[rev-vdW-DF2 on r²SCAN+rVV10 geometries] one silver atom on an unsupported, defect-free monolayer of 1H-WSe2 (remark: the same calculation in r2SCAN+rVV10 missed its lab check): depth of the deepest binding site below the free-atom energy (positive if bound) = 0.58 eV, ETS (through-sheet penetration, free atom = 0) = 4.16 eV
[r²SCAN+rVV10] single Au atom on freestanding 1H-phase WS2 monolayer with two S vacancies on opposite faces at nearest sites (remark: this method missed its lab check): depth of the deepest binding site below the free-atom energy (positive if bound) = 2.85 eV, ETS (through-sheet penetration, free atom = 0) = 1.16 eV, formation energy at the most stable site, referenced to bulk Au = 0.96 eV, E_f of the penetration transition state (μ_Au = bulk Au) = 4.97 eV, relative energy of the deepest site (zero: adatom on pristine sheet) = -1.89 eV, transition-state energy of through-layer migration, adatom on the pristine layer as reference = 2.12 eV
[r²SCAN+rVV10] lone niobium adatom on suspended monolayer graphene with a single C vacancy whose 3 bordering atoms are all nitrogen substitutionals (remark: this method missed its lab check): depth of the deepest binding site below the free-atom energy (positive if bound) = 5.96 eV, formation energy at the most stable site, referenced to bulk Nb = 0.81 eV, relative energy of the deepest site (zero: adatom on pristine sheet) = -4.71 eV
[rev-vdW-DF2 on r²SCAN+rVV10 geometries] isolated Zn atom on a suspended pristine 1T-PtSe2 monolayer (remark: the same calculation in r2SCAN+rVV10 missed its lab check; may not be converged): depth of the deepest binding site below the free-atom energy (positive if bound) = 0.40 eV, ETS (through-sheet penetration, free atom = 0) = 1.73 eV
[HSE06+rVV10 on r²SCAN+rVV10 geometries] isolated Re atom on a suspended pristine GaS monolayer (remark: the same calculation in r2SCAN+rVV10 missed its lab check; a second code binds it more weakly): depth of the deepest binding site below the free-atom energy (positive if bound) = 4.10 eV
[RPBE on rescaled r²SCAN geometries] copper (Cu) in #225, substitutional Ru-Cl pair (both on Cu sites), cell with 108 lattice sites, actual separation 2.38 Å, nominal site separation 2.53 Å, 4 mutual host neighbours (remark: the same calculation in r2SCAN missed its lab check on indium's pairs in Cu and Ag; the interaction reaches far, so further shells and periodic images may matter): Eb (positive if bound) = -0.029 eV
[DFT (r2SCAN)] copper dialuminide (CuAl2) in #140, substitutional-interstitial Ti-C pair (Ti on the Al site), θ phase structure, 96-site supercell, 4.62 Å apart, sharing 1 host neighbour, C beside 4 Al (remark: not checked against measurements; the interaction reaches far, so further shells and periodic images may matter): Eb (positive if bound) = 0.133 eV
[rev-vdW-DF2 on r²SCAN+rVV10 geometries] one Pd atom on a free-standing trigonal-prismatic (1H) MoS2 monolayer missing one S atom from its upper face (remark: the same calculation in r2SCAN+rVV10 missed its lab check): depth of the deepest binding site below the free-atom energy (positive if bound) = 4.18 eV, ETS (through-sheet penetration, free atom = 0) = 1.81 eV, relative energy of the deepest site (zero: adatom on pristine sheet) = -1.84 eV, transition-state energy of through-layer migration, adatom on the pristine layer as reference = 4.15 eV
[r²SCAN+rVV10] one Ni atom on suspended monolayer 1H-MoS2 where the two S atoms of one column are both exchanged for O (remark: this method missed its lab check; a site away from the opening is lower): depth of the deepest binding site below the free-atom energy (positive if bound) = 2.78 eV, formation energy at the most stable site, referenced to bulk Ni = 2.06 eV, relative energy of the deepest site (zero: adatom on pristine sheet) = 0.49 eV
[RPBE on r²SCAN+rVV10 geometries] one V atom on unsupported monolayer h-BN with one missing B atom (remark: the same calculation in r2SCAN+rVV10 missed its lab check): depth of the deepest binding site below the free-atom energy (positive if bound) = 10.01 eV, ETS (through-sheet penetration, free atom = 0) = -8.76 eV, relative energy of the deepest site (zero: adatom on pristine sheet) = -9.73 eV, transition-state energy of through-layer migration, adatom on the pristine layer as reference = -8.48 eV
[r²SCAN+rVV10] single Cr atom on freestanding monolayer 1H-MoTe2 with a V_Mo defect (remark: this method missed its lab check): depth of the deepest binding site below the free-atom energy (positive if bound) = 6.95 eV, ETS (through-sheet penetration, free atom = 0) = -2.48 eV, formation energy at the most stable site, referenced to bulk Cr = -3.20 eV, E_f of the penetration transition state (μ_Cr = bulk Cr) = 1.27 eV, relative energy of the deepest site (zero: adatom on pristine sheet) = -5.83 eV, transition-state energy of through-layer migration, adatom on the pristine layer as reference = -1.35 eV
[RPBE on r²SCAN+rVV10 geometries] one Sc atom on free-standing pristine monolayer h-BN (remark: the same calculation in r2SCAN+rVV10 missed its lab check): depth of the deepest binding site below the free-atom energy (positive if bound) = -0.06 eV, ETS (through-sheet penetration, free atom = 0) = 4.64 eV
[rev-vdW-DF2 on r²SCAN+rVV10 geometries] one tantalum atom on an unsupported, defect-free monolayer of 1H-WSe2 (remark: the same calculation in r2SCAN+rVV10 missed its lab check; a lower state that displaces an atom of the sheet isn't counted): depth of the deepest binding site below the free-atom energy (positive if bound) = 2.76 eV
[HSE06+rVV10 on r²SCAN+rVV10 geometries] one Cr atom on a free-standing h-BN sheet, one layer thick, with a 21.8° grain boundary built from 5-7 dislocation cores with N-N bonds (remark: the same calculation in r2SCAN+rVV10 missed its lab check): depth of the deepest binding site below the free-atom energy (positive if bound) = 1.32 eV, ETS (through-sheet penetration, free atom = 0) = 1.24 eV, relative energy of the deepest site (zero: adatom on pristine sheet) = -1.13 eV, transition-state energy of through-layer migration, adatom on the pristine layer as reference = 1.43 eV
[RPBE on r²SCAN+rVV10 geometries] isolated Pt atom on substrate-free 1T-SnS2 single layer with a cross-layer S vacancy pair on nearest-neighbour top and bottom sites (remark: the same calculation in r2SCAN+rVV10 missed its lab check): depth of the deepest binding site below the free-atom energy (positive if bound) = 5.13 eV, ETS (through-sheet penetration, free atom = 0) = -3.76 eV, relative energy of the deepest site (zero: adatom on pristine sheet) = -1.21 eV, transition-state energy of through-layer migration, adatom on the pristine layer as reference = 0.16 eV
[rev-vdW-DF2 on r²SCAN+rVV10 geometries] one Zn atom on freestanding single-layer graphene hosting a DV(555-777) defect (remark: the same calculation in r2SCAN+rVV10 missed its lab check): depth of the deepest binding site below the free-atom energy (positive if bound) = 0.13 eV, ETS (through-sheet penetration, free atom = 0) = 5.16 eV, relative energy of the deepest site (zero: adatom on pristine sheet) = 0.00 eV, transition-state energy of through-layer migration, adatom on the pristine layer as reference = 5.29 eV
[r²SCAN+rVV10] Bi adatom on a free-standing GaSe monolayer containing a single top-layer Se vacancy (remark: this method missed its lab check; may not be converged): depth of the deepest binding site below the free-atom energy (positive if bound) = 2.86 eV, ETS (through-sheet penetration, free atom = 0) = 1.07 eV, formation energy at the most stable site, referenced to bulk Bi = -0.31 eV, E_f of the penetration transition state (μ_Bi = bulk Bi) = 3.62 eV, relative energy of the deepest site (zero: adatom on pristine sheet) = -2.63 eV, transition-state energy of through-layer migration, adatom on the pristine layer as reference = 1.30 eV
[RPBE on rev-vdW-DF2 geometries] one Ir atom on substrate-free monolayer 1H-TaS2 with an isolated O_S point defect in the top S sublayer (remark: the same calculation in r2SCAN+rVV10 missed its lab check): depth of the deepest binding site below the free-atom energy (positive if bound) = 5.79 eV, ETS (through-sheet penetration, free atom = 0) = -2.49 eV, relative energy of the deepest site (zero: adatom on pristine sheet) = -1.31 eV, transition-state energy of through-layer migration, adatom on the pristine layer as reference = 1.99 eV
[HSE06+rVV10 on r²SCAN+rVV10 geometries] isolated Mn atom on a suspended pristine 1T-TiS2 monolayer (remark: the same calculation in r2SCAN+rVV10 missed its lab check): depth of the deepest binding site below the free-atom energy (positive if bound) = 2.92 eV, ETS (through-sheet penetration, free atom = 0) = -0.58 eV
[HSE06+rVV10 on r²SCAN+rVV10 geometries] isolated Hf atom on substrate-free 1T-ZrS2 single layer with a cross-layer S vacancy pair on nearest-neighbour top and bottom sites (remark: the same calculation in r2SCAN+rVV10 missed its lab check; includes a lasting relaxation of the sheet; the empty opening is metastable; a lower state that displaces an atom of the sheet isn't counted; a site away from the opening is lower): depth of the deepest binding site below the free-atom energy (positive if bound) = 5.88 eV, relative energy of the deepest site (zero: adatom on pristine sheet) = -0.49 eV
[rev-vdW-DF2 on r²SCAN+rVV10 geometries] one Mo atom on free-standing pristine monolayer 1H-MoSe2 (remark: the same calculation in r2SCAN+rVV10 missed its lab check; a lower state that displaces an atom of the sheet isn't counted): depth of the deepest binding site below the free-atom energy (positive if bound) = 2.22 eV
[RPBE on rev-vdW-DF2 geometries] one Cu atom on free-standing pristine monolayer 1H-NbS2 (remark: the same calculation in r2SCAN+rVV10 missed its lab check): depth of the deepest binding site below the free-atom energy (positive if bound) = 2.67 eV, ETS (through-sheet penetration, free atom = 0) = 0.36 eV
[HSE06+rVV10 on r²SCAN+rVV10 geometries] Cs adatom on free-standing graphene with a divacancy having 4 edge C atoms substituted by N (remark: the same calculation in r2SCAN+rVV10 missed its lab check): depth of the deepest binding site below the free-atom energy (positive if bound) = 3.33 eV, ETS (through-sheet penetration, free atom = 0) = 5.10 eV, relative energy of the deepest site (zero: adatom on pristine sheet) = -1.68 eV, transition-state energy of through-layer migration, adatom on the pristine layer as reference = 6.75 eV
[HSE06+rVV10 on r²SCAN+rVV10 geometries] isolated Cr atom on a suspended pristine GaS monolayer (remark: the same calculation in r2SCAN+rVV10 missed its lab check): depth of the deepest binding site below the free-atom energy (positive if bound) = 0.55 eV, ETS (through-sheet penetration, free atom = 0) = 0.58 eV
[DFT (r2SCAN)] aluminum (Al) in #225, substitutional Ti-P pair (both on Al sites), cell with 108 lattice sites, actual separation 4.18 Å, nominal site separation 3.99 Å, 4 mutual host neighbours (remark: this method missed its lab check on indium's pairs in Cu and Ag): Eb (positive if bound) = 0.130 eV
[rev-vdW-DF2 on r²SCAN+rVV10 geometries] single Y atom on freestanding single-vacancy (SV) graphene, one C atom removed (remark: the same calculation in r2SCAN+rVV10 missed its lab check): depth of the deepest binding site below the free-atom energy (positive if bound) = 6.34 eV, ETS (through-sheet penetration, free atom = 0) = -1.02 eV, relative energy of the deepest site (zero: adatom on pristine sheet) = -4.65 eV, transition-state energy of through-layer migration, adatom on the pristine layer as reference = 0.68 eV
[r²SCAN+rVV10] one Cr atom on free-standing graphene with a single C vacancy, at 4% biaxial tension (remark: this method missed its lab check): depth of the deepest binding site below the free-atom energy (positive if bound) = 6.81 eV, ETS (through-sheet penetration, free atom = 0) = -5.07 eV, formation energy at the most stable site, referenced to bulk Cr = -3.06 eV, E_f of the penetration transition state (μ_Cr = bulk Cr) = -1.33 eV, relative energy of the deepest site (zero: adatom on pristine sheet) = -6.21 eV, transition-state energy of through-layer migration, adatom on the pristine layer as reference = -4.47 eV
[r²SCAN+rVV10] Sn adatom on free-standing 1L 1H-WSe2 with a V_W + 3V_Se defect complex of adjacent sites, cut from the upper face (remark: this method missed its lab check): depth of the deepest binding site below the free-atom energy (positive if bound) = 3.13 eV, ETS (through-sheet penetration, free atom = 0) = -2.54 eV, formation energy at the most stable site, referenced to bulk Sn = 0.26 eV, E_f of the penetration transition state (μ_Sn = bulk Sn) = 0.86 eV, relative energy of the deepest site (zero: adatom on pristine sheet) = -2.15 eV, transition-state energy of through-layer migration, adatom on the pristine layer as reference = -1.55 eV
[DFT (r2SCAN)] iridium (Ir) in #225, substitutional-interstitial Ti-N pair (Ti on the Ir site), 108-site supercell, pair distance 1.87 Å, no shared host neighbors, N coordinated to 3 Ir (remark: not checked against measurements): Eb (positive if bound) = 0.346 eV
[RPBE on rescaled r²SCAN geometries] nickel monosilicide (NiSi) in #62, substitutional Pt-Pt pair on Ni sites, MnP structure, 96-atom host supercell (remark: not checked against measurements): binding energy Eb in the most energetically favorable arrangement identified (positive values indicate attraction) = 0.003 eV
[r²SCAN+rVV10] single Ag adatom on a free-standing h-BN monolayer containing a divacancy (remark: this method missed its lab check): depth of the deepest binding site below the free-atom energy (positive if bound) = 4.49 eV, ETS (through-sheet penetration, free atom = 0) = -4.37 eV, formation energy at the most stable site, referenced to bulk Ag = -1.32 eV, E_f of the penetration transition state (μ_Ag = bulk Ag) = -1.21 eV, relative energy of the deepest site (zero: adatom on pristine sheet) = -4.19 eV, transition-state energy of through-layer migration, adatom on the pristine layer as reference = -4.08 eV
[HSE06+rVV10 on r²SCAN+rVV10 geometries] single V atom on freestanding graphene with a four-atom vacancy (one C atom and its three neighbours missing) (remark: the same calculation in r2SCAN+rVV10 missed its lab check): depth of the deepest binding site below the free-atom energy (positive if bound) = 4.18 eV, relative energy of the deepest site (zero: adatom on pristine sheet) = -3.42 eV